When the ligand transfer F* + AlCl(CH3)2 → Cl* + AlF(CH3)2, which hands Cl to a top In atom (originally bonded to 6 F) on (01-12) InF3 (1.17 nm² cell) is calculated with r2SCAN+rVV10 (remark: not checked against measurements; other bonds change too), the overall reaction energy, separated reactants to separated products is -0.24 eV, the reaction energy before product desorption, relative to the separated reactants is -2.98 eV and the energy to desorb the gaseous product is 2.73 eV.
We ran rev-vdW-DF2 on CH3CHCH(a) → CH3CCH(a) + H(a) on the Mo(111) facet and found that its transition-state C–H bond length for the bond being broken is 1.47 Å, its ν‡ (magnitude of the imaginary frequency, fixed slab) is 755 cm^-1, its q_Bader(ads) at the TS is -1.36 e and its change in forward activation energy on including zero-point energy is -0.17 eV.
We ran HSE06 on r2SCAN geometries on an In atom (neighbours O at 2.16, 2.18, 2.19 and 2.25 Å; H at 1.78 Å; nearest metal Ga at 2.93 Å; 1.78 Å from the defect) at an O vacancy holding two H (charge 0; as two H on metals; the missing O was bonded to 2 In and 1 Zn; nearest metals In at 2.0 Å, Zn at 2.3 Å, In at 2.4 Å, Ga at 2.8 Å and Ga at 3.4 Å) in amorphous multicomponent oxide with In, Ga and Zn cations in a mole ratio of 3:2:1 (remark: such values missed their lab check, which had only other elements; a learned potential made the glass) and found that its ¹¹⁵In nuclear quadrupole coupling constant (C_Q) is -296 MHz and its ηQ is 0.38.
When the prereaction complex for the ligand exchange CuCl(g) + Si2H6(g) → CuH(g) + SiH3SiH2Cl(g) (singlet) is calculated with r2SCAN-D4//ωB97X-D3(BJ) (remark: not checked against measurements), the H(298 K) − ΣH(free reactants, 298 K) is -141.1 kJ/mol.